{"formula": "α-cristobalite SiO2(101) with 4.9 single silanols per nm²", "case": "band of the bend of OH bonded to Si (mixed with the motion of the slab's own bonds; Si-O stretch of OH bonded to Si; 4 modes per cell) at the reacting site before the step O-H* + HfCp(NMe2)3 → O-Hf(C5H5)(NMe2)2* + HNMe2, 1.6 nm² cell", "xc": "r2SCAN+rVV10", "remark": "not checked against measurements", "integrated IR absorption intensity per cell, polarised along the surface normal [km/mol]": 11}
{"formula": "clean Si(001)-2×1", "case": "band of the scissor of SiH2 bonded to Si (mixed with the scissor of SiH2 bonded to two Si; one mode per cell) at the reacting site after the step Si2H6(g) → Si2H5* + H* (at the two atoms of one dimer (bare Si and bare Si)), 2.4 nm² cell", "xc": "PBEsol", "remark": "not checked against measurements; the product may have lower forms; rough, from few k-points", "in-plane infrared intensity Ix + Iy per cell [km/mol]": 170}
{"formula": "β-Si3N4(0001) with NH2 and NH coverages of 6.0 and 6.0 nm⁻²", "case": "band of the Mo-N stretch of N bonded to Mo and Si (mixed with the Si-N stretch of N bonded to Mo and Si; one mode per cell) at the reacting site after the step N-MoCl4* + NH3 → N-MoCl3(NH2)* + HCl (earlier: MoCl5 binds at N-H and loses Cl as HCl; one surface proton had also moved), cell area 1.5 nm²", "xc": "PBEsol", "remark": "not checked against measurements; the product may have lower forms", "integrated IR absorption intensity per cell, polarised along the surface normal [km/mol]": 250}
{"formula": "H-covered Ge(111) surface", "case": "band of the Ge-H stretch of GeH bonded to three Ge (one mode per cell) at the reacting site before the step GeH3(g) + H* → GeH4(g) (at a surface Ge atom), cell area 1.2 nm²", "xc": "rev-vdW-DF2", "remark": "not checked against measurements", "integrated IR absorption intensity per cell, polarised along the surface normal [km/mol]": 24}
{"formula": "hydroxylated α-Al2O3(0001) (15.3 bridging OH/nm²)", "case": "band of the bend of OH bonded to two Al (3 modes per cell) at the reacting site after the step O-H* + SiCl4 → O-SiCl3* + HCl, cell area 1.4 nm²", "xc": "PBEsol", "remark": "not checked against measurements; the product may have lower forms; less sure, as it couples to atoms that were held; rough, from few k-points", "in-plane infrared intensity Ix + Iy per cell [km/mol]": 700}
{"formula": "aminated monoclinic HfO2(001), with 3.8 bridging NH2 and 3.8 bridging OH per nm²", "case": "band of the symmetric N-H stretch of NH2 bonded to two Hf (4 modes per cell), 1.1 nm² cell", "xc": "rev-vdW-DF2", "remark": "not checked against measurements", "integrated IR absorption intensity per cell, polarised along the surface normal [km/mol]": 5.5}